DFT results

Formula  System  Method  Stress along the loading direction at 18% strain [GPa]  Stress along the loading direction at 21% strain [GPa]  Stress along the loading direction at 22.5% strain [GPa]
Sc segregated to a substitutional site at the Σ5 (310)[001] STGB in fcc Cu  one Sc atom per 0.20 nm² of boundary, pulled along its normal at 0 K with the lateral lattice held, 40-site bicrystal 3.6 Å across at its narrowest with boundaries 12 Å apart, strain counted from the clean bicrystal's length, tension positive  RPBE  14.0  14.7  14.9